Computed values

[r2SCAN+SOC] V6MoAl (space group Pm-3), neutral Al-site vacancy, vs. pure elements, 32 atoms/cell: ΔEf = 4.42 eV
[GGA-PBEsol] Zr10In3Bi3 (space group P-62m), neutral Zr on the Bi site, vs. pure elements, 32 atoms/cell: ΔEf = 1.63 eV
[PET-OMAD-S (machine-learned potential)] Ga5BAs6 (space group Cm), neutral As vacancy (site 3 of 6), 72-atom cell, from the pure elements: ΔEf = 2.61 eV
[HSE06] Ru6Pt (space group C2/m), neutral Pt-site vacancy, 35-atom supercell, Ru-rich conditions (remark: doubtful: it includes the strain energy of another functional's geometry): ΔEf = 3.71 eV
[r2SCAN+SOC] Na4Ag2PSb (space group Amm2), neutral Sb vacancy, 32-atom cell, from the pure elements (remark: doubtful: it includes the strain energy of another functional's geometry): ΔEf = 2.85 eV
[r2SCAN+rVV10] ScAgH4Cr2O10 (space group P-1), neutral H interstitial, vs. pure elements, 36 atoms/cell: ΔEf = -0.44 eV
[PET-MAD-S 1.6+D3(BJ) (machine-learned potential)] Ta2Nb6AsP7 (space group Pm), neutral Nb interstitial, 32-atom cell, from the pure elements: ΔEf = 5.78 eV
[r2SCAN+D4] Zn7S3Te4 (space group Imm2), neutral S-site vacancy (site 2 of 2), vs. pure elements, 28 atoms/cell: ΔEf = 3.84 eV
[optPBE-vdW] MgZn7S4Se4 (space group P3m1), neutral S vacancy (site 1 of 4), 48-atom cell, from the pure elements (remark: doubtful: it includes the strain energy of another functional's geometry): ΔEf = 3.45 eV
[GGA-PBEsol] AgAu3Cu2Sn2 (space group Pm), neutral Ag-site vacancy, vs. pure elements, 32 atoms/cell: ΔEf = 0.34 eV
[r²SCAN] V6MoFe (space group P4/mmm), neutral V vacancy (site 1 of 3), 32-atom cell, from the pure elements: ΔEf = 2.03 eV
[r²SCAN] Ga5AlP5As (space group P3m1), neutral Ga-site vacancy (site 1 of 5), vs. pure elements, 48 atoms/cell: ΔEf = 4.52 eV
[rVV10] KCu3Se2 (space group C2/m), neutral Se-site vacancy (6-fold site), vs. pure elements, 36 atoms/cell (remark: doubtful: it includes the strain energy of another functional's geometry): ΔEf = 1.87 eV
[vdW-DF2] Hf5IrNi2 (space group Fmmm), neutral Ir on the Ni site, vs. pure elements, 32 atoms/cell (remark: doubtful: it includes the strain energy of another functional's geometry): ΔEf = -0.58 eV
[PET-MAD-S 1.6 (machine-learned potential)] Ti6VSb2 (space group P-62m), neutral vanadium on the Sb site, vs. pure elements, 27 atoms/cell: ΔEf = 2.89 eV
[vdW-DF2] MgPbSn4Se6 (space group P2/m), neutral Se vacancy (site 3 of 4), 24-atom cell, from the pure elements (remark: doubtful: it includes the strain energy of another functional's geometry): ΔEf = 1.51 eV
[PET-MAD-S 1.6 (machine-learned potential)] NbV2Ga2 (space group P4/mbm), neutral Ga-site vacancy, vs. pure elements, 30 atoms/cell: ΔEf = 2.57 eV
[HSE06] Hf4Zr3N7 (space group C2/m), neutral N-site vacancy (site 4 of 4), vs. pure elements, 42 atoms/cell (remark: doubtful: it includes the strain energy of another functional's geometry): ΔEf = 3.38 eV
[TM] ScIn2N3 (space group P3m1), neutral In-site vacancy (site 2 of 2), vs. pure elements, 24 atoms/cell (remark: doubtful: it includes the strain energy of another functional's geometry): ΔEf = 6.06 eV
[r2SCAN+SOC] V3Ru (space group Fm-3m), neutral Ru vacancy, 32-atom cell, Ru-rich: ΔEf = 4.85 eV
[HSE06+D3(BJ)] TaNb2WSe8 (space group Pmm2), neutral Se-site vacancy (next to 1 Nb and 2 Ta), vs. pure elements, 24 atoms/cell (remark: doubtful: it includes the strain energy of another functional's geometry): ΔEf = 2.84 eV
[r²SCAN] La2Zn7Ga (space group P-4m2), neutral Zn-site vacancy (site 3 of 5), vs. pure elements, 30 atoms/cell: ΔEf = 0.94 eV
[HSE06] Y10Ga3As3 (space group P-62m), neutral As vacancy, 32-atom cell, from the pure elements (remark: doubtful: it includes the strain energy of another functional's geometry): ΔEf = 4.56 eV
[r²SCAN] NaBa2Ta3O9 (space group P-3m1), neutral Ba interstitial, vs. pure elements, 30 atoms/cell: ΔEf = 10.57 eV
[r2SCAN-L] YIr6Ge3Si (space group P-6m2), neutral Ir interstitial, vs. pure elements, 33 atoms/cell (remark: doubtful: it includes the strain energy of another functional's geometry): ΔEf = 4.29 eV
[r²SCAN] Mo9NiSi6 (space group C2), neutral Mo vacancy (6-fold site), 32-atom cell, from the pure elements: ΔEf = 0.59 eV
[MS-B86bl] LaAl2Si2 (space group P-3m1), neutral Si vacancy, 45-atom cell, from the pure elements (remark: doubtful: it includes the strain energy of another functional's geometry): ΔEf = 2.10 eV
[GGA-PBEsol] CdRhF6 (space group R-3), neutral Rh interstitial, vs. pure elements, 32 atoms/cell: ΔEf = 0.32 eV
[GGA-PBEsol] HfNb2WN4 (space group P-6m2), neutral W-site vacancy, vs. pure elements, 32 atoms/cell: ΔEf = -0.79 eV
[r²SCAN] SrCaMnO4 (space group I4mm), neutral Ca-on-Mn antisite, 28-atom cell, from the pure elements: ΔEf = 4.21 eV
[PBEsol+D3] In2Ga2BAs5 (space group Cm), neutral In interstitial, vs. pure elements, 50 atoms/cell (remark: doubtful: it includes the strain energy of another functional's geometry): ΔEf = 1.24 eV
[PET-OMat-S (machine-learned potential)] Ta4Ni5Sn5 (space group I-4), neutral Sn vacancy (9-fold site), 28-atom cell, from the pure elements: ΔEf = 4.05 eV